formula; space group; theory; result
Ta5VW2; I4/mmm; r²SCAN; "ħω_p 4.50 eV; RMS Fermi velocity 3.71 ×10⁵ m/s; ρ0λ product 10.1 ×10⁻¹⁶ Ω m²; lowest plasma frequency ωp 4.48 eV; ħω_p (max) 4.52 eV; ρλ along the most favorable axis 9.91 ×10⁻¹⁶ Ω m²"
C15 HfZn2; -; r²SCAN; "ħω_p 4.25 eV; RMS Fermi velocity 4.98 ×10⁵ m/s; ρ0λ product 14.4 ×10⁻¹⁶ Ω m²; spin polarization of the current 2 %"
Hf5TiN5; C2/m; r²SCAN; "ħω_p 3.90 eV; RMS Fermi velocity 4.70 ×10⁵ m/s; ρ0λ product 16.9 ×10⁻¹⁶ Ω m²; lowest plasma frequency ωp 3.38 eV; ħω_p (max) 4.42 eV; ρλ along the most favorable axis 13.9 ×10⁻¹⁶ Ω m²"
TiNb5Co6; Immm; r²SCAN; "ħω_p 3.84 eV; RMS Fermi velocity 4.14 ×10⁵ m/s; ρ0λ product 15.9 ×10⁻¹⁶ Ω m²; lowest plasma frequency ωp 3.67 eV; ħω_p (max) 3.94 eV; ρλ along the most favorable axis 15.3 ×10⁻¹⁶ Ω m²"
Sc4TiAs5; #87; r²SCAN; "ħω_p 3.14 eV; RMS Fermi velocity 5.17 ×10⁵ m/s; ρ0λ product 26.3 ×10⁻¹⁶ Ω m²; lowest plasma frequency ωp 3.05 eV; ħω_p (max) 3.31 eV; ρλ along the most favorable axis 24.2 ×10⁻¹⁶ Ω m²"
WRh4Pt4; #1; r²SCAN; "ħω_p 3.78 eV; RMS Fermi velocity 2.79 ×10⁵ m/s; ρ0λ product 10.6 ×10⁻¹⁶ Ω m²; lowest plasma frequency ωp 3.27 eV; ħω_p (max) 4.15 eV; ρλ along the most favorable axis 9.22 ×10⁻¹⁶ Ω m²"
Ba2MgAg; Amm2; r²SCAN; "ħω_p 2.78 eV; RMS Fermi velocity 3.94 ×10⁵ m/s; ρ0λ product 27.2 ×10⁻¹⁶ Ω m²; lowest plasma frequency ωp 2.32 eV; ħω_p (max) 3.02 eV; ρλ along the most favorable axis 22.6 ×10⁻¹⁶ Ω m²"
Ce2Ni5Zn2; R-3m; r²SCAN; "ħω_p 2.13 eV; RMS Fermi velocity 1.56 ×10⁵ m/s; ρ0λ product 21.1 ×10⁻¹⁶ Ω m²; lowest plasma frequency ωp 1.90 eV; ħω_p (max) 2.24 eV; ρλ along the most favorable axis 19.1 ×10⁻¹⁶ Ω m²"